DFT results

tetragonal Pb₅Sb₂OTe (space group P4/mmm, #123) was studied in N12, where its formation energy equals -0.21 eV per atom. Within r2SCAN+rVV10+SOC, orthorhombic Ba₃SeTe₂ (space group Immm, #71) is found to have a volume of 40.7 Å³ per atom. rhombohedral Cu₃NbSeTe₃ (space group R3m, #160) was studied in HLE17, where its calculated smallest direct gap equals 1.564 eV. Within rVV10, trigonal HfZrS₂Te₂ (space group P3m1, #156) is found to have a volume of 27.5 Å³ per atom.